DFT results

compound & symmetry & system & method & remark & result \\
\hline
HfFeCoGa & F$\bar{4}$3m, no. 216 & - & DFT-r2SCAN & - & Hf–Co nearest-neighbor distance 2.62 angstrom \\
ScZrMnSi$_{2}$ & C2/m, no. 12 & - & DFT-r2SCAN & With all its spins parallel, the crystal lies 100 meV per spin above this order in r2SCAN, which is far more than in the model. So its spins don't follow the model, and none of these values can be relied on & critical temperature for antiferromagnetic order 520 K; magnetic ordering temperature in the mean-field approximation 738 K; θ$_{CW}$ 499 K; magnon band width 202 meV; maximum magnon velocity 23 km s⁻¹ \\
I-42d CaGeN2(110) on Pnma BiF3(101) & - & - & r²SCAN+rVV10 with HSE06 band edges & this method missed its lab check & band offset CBM(CaGeN$_{2}$) − CBM(BiF$_{3}$) 1.88 eV \\
InP3 on GaN(0001) & - & - & r²SCAN with HSE06 band edges & this method failed its lab check & electron injection barrier 0.36 eV; hole injection barrier 2.80 eV \\
amorphous gallium-tellurium-selenium (7 at.% Ga, 78 at.% Te and 15 at.% Se) & - & - & r²SCAN+rVV10 & - & formation energy per atom 0.013 eV atom⁻¹ \\
AlAs/In0.8125Al0.1875P on GaAs(110) & - & - & HSE06 + SOC & - & band offset CBM(In$_{0.8125}$Al$_{0.1875}$P) − CBM(AlAs) 0.036 eV; computed E$_{g}$(In$_{0.8125}$Al$_{0.1875}$P) 1.864 eV \\
La$_{2}$Pd$_{4}$AuSi$_{3}$ & P$\bar{4}$m2, no. 115 & 197Au Mössbauer effect & DFT-r2SCAN & - & gold quadrupole splitting Δ 1.82 mm/s; V$_{zz}$(Au) 17.2 ×10²¹ V/m²; Au quadrupolar asymmetry parameter η$_{Q}$ 0.00 \\
murdochite-type Mg$_{6}$MnO$_{8}$ & - & - & r²SCAN + SOC & - & Mn orbital moment for magnetization along [1 1 $\bar{1}$] -0.012 μ_B; Mn orbital moment for magnetization along [1 $\bar{1}$ 0] -0.012 μ_B \\
Sr4AlNbO8 & P21/c & W on Nb's site, in the growth that favours it most & r²SCAN with HSE06 band edges & - & defect formation energy of the +1 charge state for E$_{F}$ at the valence band edge -3.29 eV; defect formation energy of the 0 charge state for E$_{F}$ at the valence band edge 0.49 eV; defect formation energy of the -1 charge state for E$_{F}$ at the valence band edge 4.71 eV \\
CuAu2Zn3 & Cmmm & - & DFT-r2SCAN & - & Au quadrupolar coupling constant C$_{Q}$ (absolute value) 102 MHz; highest-frequency Au NQR line 51.2 MHz \\
Zn$_{2}$(BO$_{3}$)(OH) & P2$_{1}$, no. 4 & temperature: 300 K & DFT-r2SCAN & - & lattice thermal conductivity 5.2 W/(m·K); κ$_{L}$ (isotopically pure) 5.2 W/(m·K); phonon thermal conductivity κ$_{ph}$ in grains of size 100 nm 3.2 W/(m·K); thermal diffusivity α (lattice only) 2.3 mm²/s; anharmonic linewidth/frequency (heat-capacity-weighted, %) 2.5 \\
Y$_{3}$RuIr$_{2}$In$_{2}$Sn & Amm2, no. 38 & - & DFT-r2SCAN & - & Ru quadrupolar asymmetry parameter η$_{Q}$ 0.19; V$_{zz}$(Ir) 30.0 ×10²¹ V/m²; Ir quadrupolar asymmetry parameter η$_{Q}$ 0.28 \\